When InSb (cubic, F-43m) is measured, the formation enthalpy is -30.5 kJ/mol (298 K). When InSb in Pmna is calculated with N12, the ΔE_f is 0.09 eV per atom.
When ZnCd2S2Te in P3m1 is calculated with DFT (LDA), the ΔE_f is -0.53 eV per atom.